diamond cubic Si in Fd-3m, Na on Si's site by r2SCAN with HSE06 band edges => zero-phonon line energy E_ZPL for capture of an electron by the defect with charge +1 0.65 eV, reorganization energy for electron capture by the q = +1 defect 0.05 eV, full width at half maximum of the emission band at 300 K for electron capture at charge +1 0.12 eV
β-Si3N4 in P63/m, Ta on Si's site by DFT-HSE06 (remark: this method missed its lab check on levels) => zero-phonon line for hole capture in charge state 0 3.08 eV, lattice reorganization energy λ (h⁺ capture, initial q = 0) 0.74 eV, avg. phonon energy (h⁺ capture at q = 0) 103 meV, Huang–Rhys factor S (lower bound, hole capture, q = 0) 7.2, classical barrier height Eb for nonradiative h⁺ capture at q = 0 1.84 eV, Eem (radiative h⁺ capture, initial charge 0) 2.33 eV
wurtzite AlN in No. 186, substitutional platinum on the aluminum site (Pt_{Al}) by r2SCAN with HSE06 band edges => zero-phonon line for hole capture in charge state -1 3.02 eV, lattice reorganization energy λ (h⁺ capture, initial q = -1) 0.67 eV, avg. phonon energy (h⁺ capture at q = -1) 66 meV, classical barrier height Eb for nonradiative h⁺ capture at q = -1 2.08 eV, 300 K emission peak width (FWHM) for capture of a VBM hole by the -1 charge state 0.53 eV
ordered InAs0.25P0.75 in No. 215, nitrogen interstitial (N_{i}), atomically ordered alloy by DD-RSH-CAM (remark: a lower state may be missing; this method missed its lab check on levels) => zero-phonon line energy E_ZPL for capture of an electron by the defect with charge +1 0.77 eV, reorganization energy for electron capture by the q = +1 defect 0.29 eV, mean phonon energy Eph for capture of an electron by the +1 charge state 28 meV, lower limit on the Huang–Rhys factor for electron capture by a center of charge +1 10.4, classical ΔEb for nonradiative electron capture at charge +1 0.20 eV, emission maximum assuming radiative electron capture by a center of charge +1 0.48 eV